wurtzite ZnO (No. 186), complex formed by N at the O position and Ag at the Zn position, charge +3, spin 1/2, about Cs symmetry, nucleus: Ag with 2 O at 2.00 Å and 1 N at 2.04 Å, part of the defect, 2.04 Å from the atom with the most spin | r²SCAN on HSE06 geometries (remark: transition-metal guests' couplings missed their lab check; the orbital term is left out, and may be large) | Fermi contact term a for ¹⁰⁷Ag 13.7 MHz | axial component b of the ¹⁰⁷Ag hyperfine tensor (A_∥ = A_iso + 2b) 2.54 MHz